{"compound": "HfLiSc2", "space_group": "P4/mmm, tetragonal", "method": "r2SCAN", "ΔHf [eV/atom]": 0.08}